First-principles data

We ran GGA-PBE on CoPdSi2 [P21] (-0.5% equibiaxial strain in (001)) and found that its density of states within about 0.2 eV of the Fermi level is 0.437 states/eV per atom, its energy relative to the unstrained cell is 0.387 meV/atom and its mean in-plane stress, positive in tension is -0.931 GPa.

We ran PBEsol+U on V2AsPO8 [I-4] (at the lattice parameters of Al2AsPO8) and found that its net moment is 0.33 μB per atom.

When WZrS4 [P-6m2] (at the lattice parameters of WMoS4) is calculated with LDA (VWN) (remark: doubtful), the density of states within about 0.2 eV of the Fermi level is 0.209 states/eV per atom.

When L10-ordered GaMn is calculated with GGA-PBE (remark: not the ground state), the density of states within about 0.4 eV of the Fermi level is 1.325 states/eV per atom and the largest spin moment on one atom is 2.046 μB.